Calculated properties

Compound; Symmetry; Case; Method; Remark; DOS near E_F (about ±0.2 eV) [states/eV per atom]
Y3Ni2Ag3; P-62m; +2% biaxial strain in the (0001) plane; DFT-PBEsol; doubtful: the average over energy may be far from the value at the Fermi level itself, and can even change the other way; 0.736